Computed values

CuZn2O3 [P3m1] by revPBE+D3 (remark: doubtful) → N(E) within ~0.4 eV of E_F 0.489 states/eV per atom
RuCo3Si8 [C2/m] by PBEsol → N(E) within ~0.4 eV of E_F 0.426 states/eV per atom
Nb4CoS8 [P63/mmc] by PBE → N(E) within ~0.4 eV of E_F 0.450 states/eV per atom
GaTh2H4 [I4/mcm] by r2SCAN → N(E) within ~0.4 eV of E_F 0.236 states/eV per atom, Voigt–Reuss–Hill shear modulus 67.62 GPa, E_Hill 166.8 GPa, elastic stiffness constant C11 194.5 GPa, elastic stiffness constant C12 56.27 GPa, elastic stiffness constant C13 56.18 GPa
NbW2MoSe8 [Imm2], at 4.5 GPa by GFN1-xTB (tight binding) → N(E) within ~0.4 eV of E_F 0.317 states/eV per atom
Co6HfGe6 [P6/mmm], [1-100] axis strained uniaxially by -1.6% by PBEsol → N(E) within ~0.4 eV of E_F 0.745 states/eV per atom
W3TaSi8 [Cmmm] by PBEsol (remark: doubtful: the k-mesh, or the interpolation on it, may be too coarse) → N(E) within ~0.4 eV of E_F 0.233 states/eV per atom
CsCl-type NiMn, under biaxial strain of +2.4% in the (110) plane, other dimensions fixed by PBEsol (remark: not the ground state) → N(E) within ~0.4 eV of E_F 0.825 states/eV per atom, highest spin moment of any atom 3.434 μ_B
ordered Hf0.5Zr0.5GeSe4 [C222], using the HfZrTi2Se8 cell parameters by PBEsol → N(E) within ~0.4 eV of E_F 0.585 states/eV per atom
Al3Zr3C5 [P6_3/mmc] by LAK → N(E) within ~0.4 eV of E_F 0.083 states/eV per atom
SrNiO2 [Cmcm], spins ferromagnetic by PBEsol → N(E) within ~0.4 eV of E_F 0.419 states/eV per atom, spin polarization around the Fermi energy -21.35 %, highest spin moment of any atom 0.322 μ_B
Pt3TiSSe7 [Pm], at 2 GPa by LDA → N(E) within ~0.4 eV of E_F 0.264 states/eV per atom